Task: estimate the MACE-MPA-0 (machine-learned potential) result for Ni3In2Bi2 [C2/m].
Answer: cell volume per atom 19.8 Å^3/atom